compound; space group; theory; remark; volume [Å³/atom]
wurtzite-stannite Ag₂GeHgS₄; -; HSE06 hybrid DFT; -; 23.3
NpI3; P63/m; DFT (PBEsol); not the ground state; 35.8
ScAu₂Si (scandium gold silicide); Cmcm; PET-MAD-S 1.6 (machine-learned potential); -; 17.5
GaAl2N3; C2/m; DFT (PBEsol); -; 8.7